DFT results

Ga2Al3O8 (space group C2/m, monoclinic) (ε_biax = +1% in the (010) plane) was studied in GGA-PBEsol (remark: without LO-TO splitting), where its ω_max(Γ) equals 744 cm⁻¹.